| formula | method | remark | reaction energy for separately adsorbed reactants and products [eV] |
|---|---|---|---|
| the reaction CH3CHCHC* → CH2CHCHC* + H* on Mo(110) | RPBE//rev-vdW-DF2 | not checked against measurements | -0.46 |
| reaction Ru(C2H5)Cp(CO)* → RuCp(CO)* + C2H5* on Ru(10-15) | RPBE//rev-vdW-DF2 | this method puts whole depositions too far uphill | -0.83 |